DFT results

formula & case & theory & remark & surface energy (mean of both faces, relative to the equally strained crystal) [J/m²] & energy relative to the bulk monoclinic (P21/c) phase without strain [meV per cation] & energy of the equally strained crystal that it was cut from relative to the bulk monoclinic (P21/c) phase without strain [meV per cation] & magnitude of the difference between its faces' vacuum levels [eV] \\
\hline
a free-standing (011) film of 8 cation layers cut from monoclinic (P21/c) HfO2 & at -3% biaxial strain, bare & PBEsol on r²SCAN+rVV10 geometries & not checked against measurements & 1.62 & 513.2 & 70.5 & 0.00 \\